DFT results

r²SCAN with HSE06 band edges predicts that a cobalt atom occupying a titanium lattice site (Co_Ti) in cubic TiSrO₃ (No. 221) (remark: this method missed its lab check on levels) has a ZPL position for electron capture by a center of charge 0 of 2.15 eV, a reorganization energy for electron capture by the q = 0 defect of 0.71 eV, a mean phonon energy Eph for capture of an electron by the 0 charge state of 77 meV, a Huang–Rhys factor (lower bound) for electron capture in the 0 charge state of 9.2, a classical energy barrier to non-radiative electron capture by the defect in charge state 0 of 0.74 eV and a free-to-bound emission linewidth at 300 K (electron capture in charge state 0) of 0.58 eV.

r²SCAN with HSE06 band edges predicts that Pb on Ga's site in CuAu-ordered GaAlAs2 (P-4m2) (an ordered alloy) (remark: this method missed its lab check on levels) has a ZPL energy for hole capture by the 0 charge state of 1.26 eV, a lattice relaxation energy for hole capture by the 0 charge state of 0.19 eV, a mean phonon energy ħω for hole capture at q = 0 of 26 meV, a lower bound on the electron–phonon coupling strength (Huang–Rhys S) for hole capture at defect charge 0 of 7.1, a classical barrier for nonradiative hole capture in charge state 0 of 1.56 eV and a FWHM at 300 K of the luminescence from hole capture by a centre of charge 0 of 0.24 eV.

r²SCAN+rVV10 with HSE06 band edges predicts that an erbium atom occupying an antimony lattice site (Er_Sb) in orthorhombic Sb₂Se₃ (No. 62) (4c site, 6-fold coordinated by selenium, average site–Se distance 2.95 Å) has a ZPL position for electron capture by a center of charge +2 of 0.84 eV, a reorganization energy for electron capture by the q = +2 defect of 0.96 eV, a mean phonon energy Eph for capture of an electron by the +2 charge state of 9 meV, a Huang–Rhys factor (lower bound) for electron capture in the +2 charge state of 101.6 and a classical energy barrier to non-radiative electron capture by the defect in charge state +2 of 0.00 eV.

DD-RSH-CAM gives a chromium atom occupying a tantalum lattice site (Cr_Ta) in Ta₃N₅ (No. 63) (Wyckoff position 8f, coordinated by 6 N at 2.09 Å on average) (remark: a charge may not be stable; this method missed its lab check on levels) a ZPL position for electron capture by a center of charge -1 of 1.70 eV, a reorganization energy for electron capture by the q = -1 defect of 0.79 eV, a mean phonon energy Eph for capture of an electron by the -1 charge state of 76 meV, a Huang–Rhys factor (lower bound) for electron capture in the -1 charge state of 10.4, a classical energy barrier to non-radiative electron capture by the defect in charge state -1 of 0.26 eV and a vertical emission energy for radiative electron capture by the -1 state of 0.91 eV.

r²SCAN with HSE06 band edges predicts that an iron atom occupying a gallium lattice site (Fe_Ga) in α-Ga₂O₃ (No. 167) (remark: a charge may not be stable; this method missed its lab check on levels) has a ZPL position for electron capture by a center of charge +1 of 3.04 eV, a reorganization energy for electron capture by the q = +1 defect of 1.07 eV, a mean phonon energy Eph for capture of an electron by the +1 charge state of 75 meV, a Huang–Rhys factor (lower bound) for electron capture in the +1 charge state of 14.4, a classical energy barrier to non-radiative electron capture by the defect in charge state +1 of 0.90 eV and a free-to-bound emission linewidth at 300 K (electron capture in charge state +1) of 0.70 eV.

HSE06 hybrid DFT gives interstitial W in monoclinic As2Se3 (P21/c) (remark: a lower state may be missing; this method missed its lab check on levels) a ZPL position for electron capture by a center of charge +1 of 1.10 eV, a reorganization energy for electron capture by the q = +1 defect of 0.15 eV, a mean phonon energy Eph for capture of an electron by the +1 charge state of 19 meV, a Huang–Rhys factor (lower bound) for electron capture in the +1 charge state of 8.2, a classical energy barrier to non-radiative electron capture by the defect in charge state +1 of 1.44 eV and a vertical emission energy for radiative electron capture by the +1 state of 0.94 eV.

DD-RSH-CAM predicts that S on O's site in alpha-quartz SiO2 (P3221) has a ZPL position for electron capture by a center of charge +1 of 7.43 eV, a reorganization energy for electron capture by the q = +1 defect of 1.15 eV, a mean phonon energy Eph for capture of an electron by the +1 charge state of 92 meV, a Huang–Rhys factor (lower bound) for electron capture in the +1 charge state of 12.5, a classical energy barrier to non-radiative electron capture by the defect in charge state +1 of 8.54 eV and a vertical emission energy for radiative electron capture by the +1 state of 6.28 eV.

DD-RSH-CAM gives interstitial Fe in GaAl7N8 (Cm) (an ordered alloy) (remark: a lower state may be missing; this method missed its lab check on levels) a ZPL energy for hole capture by the +1 charge state of 3.02 eV, a lattice relaxation energy for hole capture by the +1 charge state of 0.78 eV, a mean phonon energy ħω for hole capture at q = +1 of 90 meV, a lower bound on the electron–phonon coupling strength (Huang–Rhys S) for hole capture at defect charge +1 of 8.6, a classical barrier for nonradiative hole capture in charge state +1 of 1.61 eV and a photoluminescence peak energy for radiative recombination of a valence-band hole with the defect in charge state +1 of 2.24 eV.

HSE06 hybrid DFT predicts that a tin atom occupying an aluminum lattice site (Sn_Al) in B3 AlSb (remark: a lower state may be missing; a charge may not be stable; this method missed its lab check on levels) has a ZPL energy for hole capture by the 0 charge state of 1.47 eV, a lattice relaxation energy for hole capture by the 0 charge state of 0.16 eV, a mean phonon energy ħω for hole capture at q = 0 of 28 meV, a lower bound on the electron–phonon coupling strength (Huang–Rhys S) for hole capture at defect charge 0 of 5.5, a classical barrier for nonradiative hole capture in charge state 0 of 2.77 eV and a photoluminescence peak energy for radiative recombination of a valence-band hole with the defect in charge state 0 of 1.31 eV.

HSE06 hybrid DFT predicts that a magnesium atom occupying a molybdenum lattice site (Mg_Mo) in 2H-MoSe₂ has a ZPL energy for hole capture by the -2 charge state of 1.02 eV, a lattice relaxation energy for hole capture by the -2 charge state of 0.05 eV, a photoluminescence peak energy for radiative recombination of a valence-band hole with the defect in charge state -2 of 0.98 eV and a FWHM at 300 K of the luminescence from hole capture by a centre of charge -2 of 0.12 eV.

HSE06 hybrid DFT gives interstitial Ti in zinc-blende GaP (F-43m) (remark: a lower state may be missing; this method missed its lab check on levels) a ZPL position for electron capture by a center of charge +2 of 1.56 eV, a reorganization energy for electron capture by the q = +2 defect of 0.13 eV, a mean phonon energy Eph for capture of an electron by the +2 charge state of 32 meV, a Huang–Rhys factor (lower bound) for electron capture in the +2 charge state of 4.0, a classical energy barrier to non-radiative electron capture by the defect in charge state +2 of 3.95 eV and a vertical emission energy for radiative electron capture by the +2 state of 1.43 eV.

r²SCAN with HSE06 band edges gives a gold atom occupying an aluminum lattice site (Au_Al) in zinc blende AlAs (No. 216) a ZPL position for electron capture by a center of charge 0 of 1.17 eV, a reorganization energy for electron capture by the q = 0 defect of 0.20 eV, a mean phonon energy Eph for capture of an electron by the 0 charge state of 34 meV, a Huang–Rhys factor (lower bound) for electron capture in the 0 charge state of 5.9, a classical energy barrier to non-radiative electron capture by the defect in charge state 0 of 1.18 eV and a free-to-bound emission linewidth at 300 K (electron capture in charge state 0) of 0.26 eV.

DD-RSH-CAM gives Ca on Mo's site in 2H-MoS2 (P63/mmc) (remark: the carriers may be the host's own) a ZPL energy for hole capture by the -2 charge state of 0.78 eV, a lattice relaxation energy for hole capture by the -2 charge state of 0.04 eV, a photoluminescence peak energy for radiative recombination of a valence-band hole with the defect in charge state -2 of 0.74 eV and a FWHM at 300 K of the luminescence from hole capture by a centre of charge -2 of 0.11 eV.

HSE06 hybrid DFT predicts that the aluminum interstitial (Alᵢ) in Si₂ON₂ (No. 36) (remark: a lower state may be missing; the guest may have taken a host atom's site; this method missed its lab check on levels) has a ZPL energy for hole capture by the 0 charge state of 4.01 eV, a lattice relaxation energy for hole capture by the 0 charge state of 1.65 eV, a photoluminescence peak energy for radiative recombination of a valence-band hole with the defect in charge state 0 of 2.36 eV and a FWHM at 300 K of the luminescence from hole capture by a centre of charge 0 of 0.79 eV.

DD-RSH-CAM gives B on Y's site in YAl3N4 (Cm) (an ordered alloy) (remark: a charge may not be stable) a ZPL position for electron capture by a center of charge +1 of 2.73 eV, a reorganization energy for electron capture by the q = +1 defect of 0.84 eV, a mean phonon energy Eph for capture of an electron by the +1 charge state of 70 meV, a Huang–Rhys factor (lower bound) for electron capture in the +1 charge state of 12.0, a classical energy barrier to non-radiative electron capture by the defect in charge state +1 of 1.06 eV and a vertical emission energy for radiative electron capture by the +1 state of 1.89 eV.

DD-RSH-CAM predicts that a vanadium atom occupying a lanthanum lattice site in hexagonal La₂O₃ (No. 164) (remark: this method missed its lab check on levels) has a ZPL energy for hole capture by the 0 charge state of 3.30 eV, a lattice relaxation energy for hole capture by the 0 charge state of 1.56 eV, a mean phonon energy ħω for hole capture at q = 0 of 73 meV, a lower bound on the electron–phonon coupling strength (Huang–Rhys S) for hole capture at defect charge 0 of 21.4, a classical barrier for nonradiative hole capture in charge state 0 of 0.49 eV and a photoluminescence peak energy for radiative recombination of a valence-band hole with the defect in charge state 0 of 1.74 eV.

r²SCAN with HSE06 band edges predicts that Sn on Ta's site in B-Ta2O5 (C2/c) (remark: this method missed its lab check on levels) has a ZPL position for electron capture by a center of charge 0 of 3.81 eV, a reorganization energy for electron capture by the q = 0 defect of 1.49 eV, a mean phonon energy Eph for capture of an electron by the 0 charge state of 51 meV, a Huang–Rhys factor (lower bound) for electron capture in the 0 charge state of 29.3, a classical energy barrier to non-radiative electron capture by the defect in charge state 0 of 0.90 eV and a free-to-bound emission linewidth at 300 K (electron capture in charge state 0) of 0.75 eV.

r²SCAN with HSE06 band edges predicts that a silicon atom occupying a fluorine lattice site (Si_F) in rutile MgF₂ (remark: an unsure finite-size correction) has a ZPL energy for hole capture by the +2 charge state of 5.21 eV, a lattice relaxation energy for hole capture by the +2 charge state of 2.71 eV, a mean phonon energy ħω for hole capture at q = +2 of 44 meV, a lower bound on the electron–phonon coupling strength (Huang–Rhys S) for hole capture at defect charge +2 of 60.9, a classical barrier for nonradiative hole capture in charge state +2 of 0.58 eV and a FWHM at 300 K of the luminescence from hole capture by a centre of charge +2 of 0.98 eV.

DD-RSH-CAM gives the cobalt interstitial (Coᵢ) in t-ZrO₂ (remark: a lower state may be missing; this method missed its lab check on levels) a ZPL position for electron capture by a center of charge +3 of 4.40 eV, a reorganization energy for electron capture by the q = +3 defect of 1.42 eV, a mean phonon energy Eph for capture of an electron by the +3 charge state of 67 meV, a classical energy barrier to non-radiative electron capture by the defect in charge state +3 of 1.57 eV, a vertical emission energy for radiative electron capture by the +3 state of 2.98 eV and a free-to-bound emission linewidth at 300 K (electron capture in charge state +3) of 0.78 eV.

DD-RSH-CAM predicts that Br on C's site in 3C-SiC (F-43m) has a ZPL energy for hole capture by the +2 charge state of 1.48 eV, a lattice relaxation energy for hole capture by the +2 charge state of 0.12 eV, a photoluminescence peak energy for radiative recombination of a valence-band hole with the defect in charge state +2 of 1.36 eV and a FWHM at 300 K of the luminescence from hole capture by a centre of charge +2 of 0.19 eV.

r²SCAN with HSE06 band edges gives substitutional iodine (I_Ge) in diamond-cubic Ge (No. 227) (remark: an unsure finite-size correction; a charge may not be stable; this method missed its lab check on levels) a ZPL position for electron capture by a center of charge +2 of 0.52 eV, a reorganization energy for electron capture by the q = +2 defect of 0.03 eV and a free-to-bound emission linewidth at 300 K (electron capture in charge state +2) of 0.09 eV.

HSE06 hybrid DFT gives the platinum interstitial (Ptᵢ) in B1 MgO (remark: a lower state may be missing; a charge may not be stable; this method missed its lab check on levels) a ZPL position for electron capture by a center of charge +1 of 3.83 eV, a reorganization energy for electron capture by the q = +1 defect of 1.48 eV, a mean phonon energy Eph for capture of an electron by the +1 charge state of 65 meV, a Huang–Rhys factor (lower bound) for electron capture in the +1 charge state of 22.6, a classical energy barrier to non-radiative electron capture by the defect in charge state +1 of 0.93 eV and a vertical emission energy for radiative electron capture by the +1 state of 2.35 eV.

r²SCAN with HSE06 band edges gives the chromium interstitial (Crᵢ) in zinc blende BP (No. 216) (remark: a lower state may be missing) a ZPL position for electron capture by a center of charge +1 of 1.21 eV, a reorganization energy for electron capture by the q = +1 defect of 0.09 eV, a mean phonon energy Eph for capture of an electron by the +1 charge state of 59 meV, a Huang–Rhys factor (lower bound) for electron capture in the +1 charge state of 1.5, a classical energy barrier to non-radiative electron capture by the defect in charge state +1 of 3.46 eV and a free-to-bound emission linewidth at 300 K (electron capture in charge state +1) of 0.19 eV.

DD-RSH-CAM gives a niobium atom occupying an indium lattice site (Nb_In) in ZB InP a ZPL position for electron capture by a center of charge +1 of 0.83 eV, a reorganization energy for electron capture by the q = +1 defect of 0.15 eV, a mean phonon energy Eph for capture of an electron by the +1 charge state of 35 meV, a Huang–Rhys factor (lower bound) for electron capture in the +1 charge state of 4.2, a classical energy barrier to non-radiative electron capture by the defect in charge state +1 of 0.80 eV and a vertical emission energy for radiative electron capture by the +1 state of 0.69 eV.

DD-RSH-CAM gives a boron atom occupying a nitrogen lattice site (B_N) in α-Si₃N₄ (No. 159) (2a site, CN = 3 (Si), d_avg = 1.73 Å) a ZPL energy for hole capture by the -1 charge state of 4.67 eV, a lattice relaxation energy for hole capture by the -1 charge state of 1.29 eV, a mean phonon energy ħω for hole capture at q = -1 of 69 meV, a lower bound on the electron–phonon coupling strength (Huang–Rhys S) for hole capture at defect charge -1 of 18.7, a classical barrier for nonradiative hole capture in charge state -1 of 2.20 eV and a photoluminescence peak energy for radiative recombination of a valence-band hole with the defect in charge state -1 of 3.37 eV.

DD-RSH-CAM predicts that Fe on Ge's site in α-quartz GeO2 (P3121) (remark: this method missed its lab check on levels) has a ZPL position for electron capture by a center of charge 0 of 5.10 eV, a reorganization energy for electron capture by the q = 0 defect of 1.50 eV, a mean phonon energy Eph for capture of an electron by the 0 charge state of 65 meV, a Huang–Rhys factor (lower bound) for electron capture in the 0 charge state of 23.2, a classical energy barrier to non-radiative electron capture by the defect in charge state 0 of 2.16 eV and a vertical emission energy for radiative electron capture by the 0 state of 3.60 eV.

r²SCAN with HSE06 band edges + a polaron self-interaction correction gives the boron interstitial (Bᵢ) in rutile (TiO₂) (remark: a lower state may be missing) a ZPL energy for hole capture by the +2 charge state of 3.23 eV, a lattice relaxation energy for hole capture by the +2 charge state of 0.70 eV, a mean phonon energy ħω for hole capture at q = +2 of 84 meV, a lower bound on the electron–phonon coupling strength (Huang–Rhys S) for hole capture at defect charge +2 of 8.4, a classical barrier for nonradiative hole capture in charge state +2 of 2.27 eV and a FWHM at 300 K of the luminescence from hole capture by a centre of charge +2 of 0.59 eV.

HSE06 hybrid DFT predicts that the tungsten interstitial (Wᵢ) in GaSb-I (remark: an unsure finite-size correction; a lower state may be missing; this method missed its lab check on levels) has a ZPL energy for hole capture by the 0 charge state of 0.54 eV, a lattice relaxation energy for hole capture by the 0 charge state of 0.35 eV, a mean phonon energy ħω for hole capture at q = 0 of 9 meV, a lower bound on the electron–phonon coupling strength (Huang–Rhys S) for hole capture at defect charge 0 of 38.8 and a classical barrier for nonradiative hole capture in charge state 0 of 0.02 eV.

HSE06 hybrid DFT predicts that K on Si's site in GeSi3 (P-4m2) (an ordered alloy, on the 2g site with 2 Si + 2 Ge neighbours at a mean 2.38 Å) (remark: may be too deep; this method missed its lab check on levels) has a ZPL position for electron capture by a center of charge +1 of 0.73 eV.

HSE06 hybrid DFT predicts that a copper atom occupying a gallium lattice site (Cu_Ga) in wurtzite GaN (No. 186) (remark: this method missed its lab check on levels) has a ZPL position for electron capture by a center of charge 0 of 2.18 eV, a reorganization energy for electron capture by the q = 0 defect of 0.42 eV, a mean phonon energy Eph for capture of an electron by the 0 charge state of 67 meV, a Huang–Rhys factor (lower bound) for electron capture in the 0 charge state of 6.3, a classical energy barrier to non-radiative electron capture by the defect in charge state 0 of 1.83 eV and a vertical emission energy for radiative electron capture by the 0 state of 1.75 eV.

HSE06 hybrid DFT predicts that P on Al's site in ScAl7N8 (Cm) (an ordered alloy, on the 2a site with 4 N neighbours at a mean 1.91 Å) (remark: a charge may not be stable) has a ZPL energy for hole capture by the -1 charge state of 4.41 eV, a lattice relaxation energy for hole capture by the -1 charge state of 1.54 eV, a mean phonon energy ħω for hole capture at q = -1 of 52 meV, a lower bound on the electron–phonon coupling strength (Huang–Rhys S) for hole capture at defect charge -1 of 29.5, a classical barrier for nonradiative hole capture in charge state -1 of 1.34 eV and a photoluminescence peak energy for radiative recombination of a valence-band hole with the defect in charge state -1 of 2.87 eV.

HSE06 hybrid DFT gives a nickel atom occupying a copper lattice site (Ni_Cu) in cuprite (Cu₂O) (remark: this method missed its lab check on levels) a ZPL position for electron capture by a center of charge +1 of 1.73 eV, a reorganization energy for electron capture by the q = +1 defect of 0.08 eV, a vertical emission energy for radiative electron capture by the +1 state of 1.65 eV and a free-to-bound emission linewidth at 300 K (electron capture in charge state +1) of 0.16 eV.